## the gas-phase dissociative electron attachment e⁻ + MoOBr3 → MoBr3⁻ + O
r²SCAN-D4//ωB97X-D3(BJ) results
remark: not checked against measurements
thermochemical threshold energy at 0 K: 3.81 eV

## gas-phase ion-pair formation e⁻ + IMe → C5H7N2⁺ (SMILES [CH2]n1[c-][n+](C)cc1) + H⁻ + e⁻, parent molecule: 1,3-dimethylimidazol-2-ylidene
ωB97M-V//ωB97X-D3(BJ) results
remark: not checked against measurements
thermochemical threshold energy at 0 K: 10.00 eV

## gas-phase dissociative ionization e⁻ + ZrMeCl → ZrMe⁺ + Cl + 2 e⁻
r²SCAN-D4//ωB97X-D3(BJ) results
remark: not checked against measurements; a ground state's spin is unsure
thermochemical threshold energy at 0 K: 11.47 eV

## the gas-phase dissociative ionization e⁻ + SiCl2Br → SiClBr⁺ + Cl + 2 e⁻
CCSD(T)//ωB97X-D3(BJ) results
remark: not checked against measurements
thermochemical threshold energy at 0 K: 12.22 eV

## the gas-phase ion-pair formation e⁻ + Hf(NMe2)2(OiPr) → Hf(NMe2)(OiPr)⁺ + NMe2⁻ + e⁻
PBE0-D3(BJ)//ωB97X-D3(BJ) results
remark: not checked against measurements
thermochemical threshold energy at 0 K: 8.99 eV

## gas-phase dissociative ionization e⁻ + Nb(NtBu)(NEt2)2 → Nb(NEt2)2 + NtBu⁺ (rearranged) + 2 e⁻
ωB97M-V//ωB97X-D3(BJ) results
remark: not checked against measurements
thermochemical threshold energy at 0 K: 11.35 eV

## reaction IrHCl(g) + e⁻ → IrCl⁺(g) + H⁻(g) + e⁻
B2GP-PLYP-D3(BJ)//ωB97X-D3(BJ) results
remark: not checked against measurements
thermochemical threshold energy at 0 K: 11.40 eV

## dissociative attachment process e + PFBr2 → F + PBr2⁻ in the gas phase
r²SCAN-D4//ωB97X-D3(BJ) results
remark: not checked against measurements
thermochemical threshold energy at 0 K: 3.18 eV

## gas-phase fragmentation of CHF2OCH3 into separated OCH3⁺ (isomerized) and CHF2⁻ ions by inelastic electron scattering, parent molecule: difluoromethyl methyl ether
CCSD(T)//ωB97X-D3(BJ) results
remark: not checked against measurements
thermochemical threshold energy at 0 K: 10.78 eV

## gas-phase dissociative electron attachment e⁻ + CuCp(PF3) → Cu(PF3) + Cp⁻
PBE0-D3(BJ)//ωB97X-D3(BJ) results
remark: not checked against measurements
thermochemical threshold energy at 0 K: 2.02 eV

## reaction WSF(g) + e⁻ → WF⁺(g) + S(g) + 2e⁻
r²SCAN-D4//ωB97X-D3(BJ) results
remark: not checked against measurements
thermochemical threshold energy at 0 K: 13.88 eV

## the gas-phase ion-pair formation e⁻ + POCl3 → POCl2⁺ + Cl⁻ + e⁻
CCSD(T)//ωB97X-D3(BJ) results
remark: not checked against measurements
thermochemical threshold energy at 0 K: 8.99 eV

## gas-phase dissociative ionization e⁻ + IMe → C4H5N2⁺ (SMILES C[N+]1=[C-][N]C=C1) + CH3 + 2 e⁻, parent molecule: 1,3-dimethylimidazol-2-ylidene
CCSD(T)//ωB97X-D3(BJ) results
thermochemical threshold energy at 0 K: 11.83 eV

## gas-phase dissociative ionization e⁻ + AlH(OiPr) → AlH⁺ + OiPr + 2 e⁻
B2GP-PLYP-D3(BJ)//ωB97X-D3(BJ) results
remark: not checked against measurements
thermochemical threshold energy at 0 K: 11.69 eV

## gas-phase negative ion formation via e⁻ + Si(O)H2 → Si(O)H + H⁻
CCSD(T)//ωB97X-D3(BJ) results
remark: not checked against measurements
thermochemical threshold energy at 0 K: 2.80 eV

## the gas-phase dissociative electron attachment e⁻ + MoO2Me → Mo(O)Me⁻ + O
PBE0-D3(BJ)//ωB97X-D3(BJ) results
remark: not checked against measurements; a ground state's spin is unsure
thermochemical threshold energy at 0 K: 5.45 eV